DFT results

We ran r²SCAN+rVV10 on the etch step (*O)3Si(OH) + HF(g) + MeOH(g) → (*O)3SiF + CH3OH(g) + H2O(g) (HF replacing OH, with MeOH as the proton's relay) on α-cristobalite SiO2(101) with 4.9 single silanols per nm² (1.63 nm² cell) (remark: not checked against measurements) and found that its co-adsorption energy of both molecules before reaction (negative if bound) is -1.46 eV, its reaction energy (from the separated reactants to the separated products) is -0.34 eV, its reaction energy (from the separated reactants to the adsorbed products, before desorption) is -1.47 eV and its desorption energy of both gaseous products is 1.13 eV. When the etch step *Ga + *OH + HF(g) + H2O(g) → *Ga-F + H2O(g) + H2O(g) (HF turning OH into H2O, with H2O as the proton's relay) on GaN(0001), with OH on three in four of the top Ga atoms and H2O on the rest (1.05 nm² cell) is calculated with HSE06-D3(BJ)//r²SCAN+rVV10 (remark: not checked against measurements; other bonds change too; the polar slab has an unscreened field; the surface is metastable, as it has a lower form), the co-adsorption energy of both molecules before reaction (negative if bound) is -1.35 eV. We ran HSE06-D3(BJ)//r²SCAN+rVV10 on the etch step (*Si)2(*SiH)SiH + H2O(g) + H2O(g) → (*Si)(*SiH)SiH(OH) + *SiH + H2O(g) (H2O breaking the Si-Si back bond, with a second H2O as the proton's relay) on Si(100)-(2×1):H with one H on each dimer atom (A = 1.18 nm² per surface cell) (remark: not checked against measurements) and found that its co-adsorption energy of both molecules before reaction (negative if bound) is -0.59 eV, its reaction energy (from the separated reactants to the separated products) is 0.07 eV, its reaction energy (from the separated reactants to the adsorbed products, before desorption) is -0.30 eV and its desorption energy of the gaseous product is 0.37 eV. We ran RPBE//r²SCAN+rVV10 on the etch step (*N)2(*NH)Si(OH) + HF(g) + HF(g) → (*N)2SiF(OH)···*NH2 + HF(g) (HF adding across the Si-N back bond (to *NH), with a second HF as the proton's relay) on β-Si3N4(0001) with 6.0 OH and 6.0 NH per nm² (1.50 nm² cell) (remark: not checked against measurements; the surface is metastable, as it has a lower form) and found that its co-adsorption energy of both molecules before reaction (negative if bound) is -0.48 eV, its reaction energy (from the separated reactants to the separated products) is 0.92 eV, its reaction energy (from the separated reactants to the separated products, at the best site found) is 0.84 eV, its reaction energy (from the separated reactants to the adsorbed products, before desorption) is 0.57 eV and its desorption energy of the gaseous product is 0.35 eV. We ran RPBE//r²SCAN+rVV10 on the etch step (*Ge)GeF3 + HF(g) + H2O(g) → *GeH + GeF4(g) + H2O(g) (HF breaking the last Ge-Ge back bond, with H2O as the proton's relay; once the site has reacted with 2 HF) on Si0.5Ge0.5(100)-(2×1), with one H on each dimer atom (1.22 nm² cell) (remark: not checked against measurements; one random arrangement of the alloy) and found that its co-adsorption energy of both molecules before reaction (negative if bound) is -0.31 eV, its reaction energy (from the separated reactants to the separated products) is -0.06 eV, its reaction energy (from the separated reactants to the adsorbed products, before desorption) is 1.19 eV and its desorption energy of both gaseous products is -1.25 eV. We ran rev-vdW-DF2//r²SCAN+rVV10 on the etch step *Zn + *OH + HF(g) + H2O(g) → *Zn-F + H2O(g) + H2O(g) (HF turning OH into H2O, with H2O as the proton's relay, with its F going to Zn) on a-InGaZnO4 with 6.9 OH/nm² (A = 1.16 nm² per surface cell) (remark: not checked against measurements; one patch of a glass that a learned potential made; the surface is metastable, as it has a lower form) and found that its co-adsorption energy of both molecules before reaction (negative if bound) is -1.75 eV, its reaction energy (from the separated reactants to the separated products) is 0.71 eV, its reaction energy (from the separated reactants to the separated products, at the best site found) is -0.27 eV and its reaction energy (from the separated reactants to the adsorbed products, before desorption) is -1.51 eV. We ran rev-vdW-DF2//r²SCAN+rVV10 on the etch step *AlCl + *OH + HF(g) + HF(g) → *AlCl-F + HF(g) + H2O(g) (HF turning OH into H2O, with a second HF as the proton's relay) on chlorinated α-Al2O3(0001) surface with 5.1 terminal Cl/nm² and 5.1 bridging OH/nm² (1.37 nm² slab model) (remark: not checked against measurements) and found that its co-adsorption energy of both molecules before reaction (negative if bound) is -0.90 eV and its reaction energy (from the separated reactants to the separated products) is -0.13 eV. We ran r²SCAN+rVV10 on the etch step *Hf + *OH + HF(g) + H2O(g) → *Hf-F + H2O(g) + H2O(g) (HF turning OH into H2O, with H2O as the proton's relay) on hydroxylated monoclinic HfO2 (-111) surface with 2.3 terminal OH/nm² and 2.3 bridging OH/nm² (A = 1.31 nm² per surface cell) (remark: not checked against measurements) and found that its co-adsorption energy of both molecules before reaction (negative if bound) is -2.23 eV, its reaction energy (from the separated reactants to the separated products) is -0.21 eV, its reaction energy (from the separated reactants to the separated products, at the best site found) is -0.56 eV and its reaction energy (from the separated reactants to the adsorbed products, before desorption) is -2.77 eV. We ran rev-vdW-DF2//r²SCAN+rVV10 on the etch step (*Ge)3GeH + HF(g) + H2O(g) → (*Ge)2GeHF + *GeH + H2O(g) (HF breaking the Ge-Ge back bond, with H2O as the proton's relay) on Ge(111) surface with each topmost Ge atom bonded to one H atom (1.25 nm² slab model) (remark: not checked against measurements) and found that its co-adsorption energy of both molecules before reaction (negative if bound) is -0.65 eV, its reaction energy (from the separated reactants to the separated products) is 0.58 eV, its reaction energy (from the separated reactants to the adsorbed products, before desorption) is 0.31 eV and its desorption energy of the gaseous product is 0.27 eV. We ran HSE06-D3(BJ)//r²SCAN+rVV10 on the etch step *AlF + *N + HF(g) + HF(g) → *AlF-F + *N-H + HF(g) (HF splitting its H-F bond over AlF and N, with a second HF as the proton's relay) on F/H-terminated AlN(10-10) (one F per surface Al, one H per surface N) (0.93 nm² slab model) (remark: not checked against measurements) and found that its co-adsorption energy of both molecules before reaction (negative if bound) is -0.97 eV, its reaction energy (from the separated reactants to the separated products) is 0.22 eV, its reaction energy (from the separated reactants to the adsorbed products, before desorption) is -0.22 eV and its desorption energy of the gaseous product is 0.44 eV.